Simulation summary

Compound, Space group, Case, Method, Remark, Result
"GaN(10-10), with one F on each top Ga and one H on each top N", -, "surface Ga atom (bonded to 3 N, and to Cl of the adsorbate; 1.6 Å below the adsorbate-free surface's top heavy atom) beside reacted SiMe3Cl (split into C3H9FSi (with F from the slab, with no bond to the surface) and Cl (on Ga)), coverage 1.01 per nm²", HSE06 ΔSCF on r2SCAN+rVV10 geometries, "its lab check passed, but had no case like this; its calibration, in a metal, may not carry over; other products may be lower", BE(Ga 2p3/2) relative to E_vac of the surface prior to adsorption (single-line experimental calibration) 1124.13 eV
B-precovered Mo(110) (23.2 B per nm²) with adsorbed MoF6, -, 1.12 nm² cell, rev-vdW-DF2, -, "net adsorbate charge (Bader partitioning of the electron density) -0.75 e; work function change upon adsorption, ΔΦ 0.25 eV"
"HfO2 (amorphous, surface OH: 6.7 nm⁻²)", -, "band of the O-H stretch of weakly hydrogen-bonded OH bonded to two Hf (the higher in wavenumber of 2 such; one mode per cell) at the reacting site before the step O-HfCl3* + H2O → O-HfCl2(OH)* + HCl (earlier: HfCl4 binds at O-H and loses Cl as HCl), 1.2 nm² cell", PBEsol, "such values missed their lab check in r2SCAN+rVV10; one small patch, and a learned potential made the glass", harmonic frequency ω 3612 cm-1
Ir(acac)(CO)2* = Ir(CO)2* + acac* on Ir(211) (Si precoverage 2.2 nm⁻²), -, "1.82 nm² cell, acac: acetylacetonate", harmonic transition-state theory on rev-vdW-DF2, "this method missed its lab check on clean surfaces' barriers; the saddle has no imaginary mode on a rigid slab; may be too fast, as any rise to the separated fragments isn't counted", log10(k_f/s⁻¹) at 200 °C 6.7; log10(k_f/s⁻¹) at 300 °C 8.1; log10(k_f/s⁻¹) at 400 °C 9.1; log10 of the fraction of gas-phase collisions with the surface that lead to reaction at 300 °C 0.0
Ru(acac)2(CO)2* → Ru(acac)2(CO)* + CO* on Si-modified Ru(0001) (Si coverage 12.6 nm⁻²), -, "1.59 nm² cell, acac: acetylacetonate", harmonic transition-state theory on optB88-vdW//rev-vdW-DF2, "the same calculation in rev-vdW-DF2 missed its lab check on clean surfaces' barriers; the surface itself rearranges; an adsorbed state may be short-lived; the layer has a lower arrangement that the search missed; the search may have missed a lower arrangement of the layer; DFT didn't follow the whole path; may be too fast, as any rise to the separated fragments isn't counted", log10(k_f/s⁻¹) at 200 °C 0.2; log10(k_f/s⁻¹) at 300 °C 2.3; log10(k_f/s⁻¹) at 400 °C 3.7
elementary step Me-amd* → CH3NC(CH3)NCH2* + H* over the Al/Ru-terminated RuAl(110) slab, -, "Me-amd: N,N'-dimethylacetamidinate", harmonic transition-state theory on r2SCAN+rVV10//rev-vdW-DF2, the same calculation in rev-vdW-DF2 missed its lab check on barriers; the slab's lower magnetic state isn't used, log10(k_f/s⁻¹) at 200 °C 9.7; log10(k_f/s⁻¹) at 300 °C 10.2; log10(k_f/s⁻¹) at 400 °C 10.5; log10 of the backward rate constant in site⁻¹ s⁻¹ at 300 °C and unit coverages 2.8
first transition state in the aqueous cleavage of the Si-N bond of Si(OSiH3)(NH2)2-NHSiH3 (a cluster model of silicon oxynitride) by HF with HCl, -, "3 further explicit waters, etchant at 1 mol/L, its parts already together, associative path; at this point: Si-F forms and 4 H transfers", B3LYP-D4/C-PCM, -, interatomic distance r(Si-N) for the bond to the departing group 1.697 Å; imaginary frequency (absolute value) 192 cm-1; silicon–fluorine separation along the forming bond 2.368 Å; entering group–reaction centre–leaving group angle 82 °
gaseous InCl2(hfac), -, name: dichloro(hexafluoroacetylacetonato)indium, G0W0@ωB97X-D3(BJ)//ωB97X-D3(BJ), not checked against measurements, "binding energy of the occupied level numbered 32 from the HOMO, degenerate sets counted once 38.8 eV"
triclinic ordered GeSe0.25S0.75, No. 2, "silicon substitutional on germanium, an ordered alloy, on the 2i site with 3 S neighbours at a mean 2.44 Å, with the pure elements as reservoirs", r2SCAN+rVV10 with HSE06 band edges, not checked against measurements, formation energy (E_F = E_g/2) 0.35 eV; preferred defect charge q with the electron chemical potential at mid-gap 0.00 e
[WO3(C2H4NO2)(C2H5NO2)]− in water, -, "distorted octahedral, singlet, ligand bound by 1 amine N and 2 carboxyl O, protonated at amine N; ligand, in any protonation state: glycinate", B3LYP-D4/C-PCM with no outer waters, -, shortest W–ligand bond distance among the carboxyl O donors 2.152 Å; longest bond distance between W and a carboxyl O of the ligand 2.299 Å; W–N(amine) bond length 2.337 Å; shortest W–oxo ligand bond 1.760 Å; longest W–O(oxo) distance 1.794 Å
ordered Hf0.5Zr0.5O2, No. 7, "hydrogen interstitial defect complexed with a titanium substitutional on hafnium, polar orthorhombic phase, Hf and Zr in alternate (001) planes, charge -3, spin 1, about C1 symmetry, nucleus: Hf with 7 O at 2.06 to 2.23 Å, 3.47 Å from the atom with the most spin", PBEsol on HSE06 geometries, -, net spin within the atom's Voronoi cell 0.013 electrons
"initially bare cubic TaN(100), then modified (N replaced by O: 7.8 per nm²)", -, "recoil ejection of O from the surface, kick along the outward normal to the O atom, which has 2 O-Ta bonds to the surface and is outermost, 0.77 nm² cell at 0 K", RPBE on r2SCAN geometries, not checked against measurements, neutral O removal energy at frozen geometry 8.18 eV
a shorted capacitor of polar (Pca21) ZrO2 (111) between Pd(111) electrodes, -, "6 cation planes thick, fcc Pd strained to fit the film, abrupt single-domain model, polarization counted from cubic fluorite, planes counted from the interface that the polarization points away from", r2SCAN+rVV10, not checked against measurements, layer-averaged cation Bader charge (cation layer 1) 2.62 e; layer-averaged cation Bader charge (cation layer 2) 2.68 e; layer-averaged cation Bader charge (cation layer 3) 2.68 e; layer-averaged cation Bader charge (cation layer 4) 2.68 e; layer-averaged cation Bader charge (cation layer 5) 2.68 e; layer-averaged cation Bader charge (cation layer 6) 2.57 e
amorphous indium gallium oxide with an atomic In:Ga ratio of 1:2, -, "O atom (bonded to 1 In and 2 Ga at 1.90 to 2.07 Å), defect-free, quenched sample 8", r2SCAN, such values missed their lab check; a learned potential made the glass, electric quadrupole coupling constant C_Q of the O-17 nucleus 4.23 MHz; quadrupolar asymmetry parameter η_Q 0.61
polar orthorhombic (Pca21) Hf0.75Zr0.25O2 with La on 12.5% of the cation sites and compensating vacancies on 3.12% of the O sites, -, "stress-free, one quasi-random Hf21Zr7La4O62 cell, uniform polarization reversal with oxygen crossing the cation planes, through Pbcm", PBEsol, not checked against measurements; includes an atom's hop to another site, "energy barrier to polarisation reversal, ΔE_b 159.8 meV per formula unit; reaction energy of polarization switching, E_final − E_initial, without dopant rearrangement 28.9 meV per formula unit; P_sp (half the switching charge along c) 69.6 μC/cm2"
bare Rh(111) slab, -, "surface Rh atom (bonded to 9 Rh, and to C of the adsorbate; 0.2 Å above the adsorbate-free surface's top heavy atom; one of 3 alike) beside intact adsorbed Co(CO)3(NO), coverage 1.01 per nm²", PBEsol ΔSCF on r2SCAN+rVV10 geometries, "its lab check passed, but had no case like this; at best metastable, as a reacted form is lower", "E_B(Rh 3d5/2) (E_F = 0, calibrated to one experimental line) 307.38 eV; XPS chemical shift of Rh 3d5/2 from the substrate component 0.16 eV"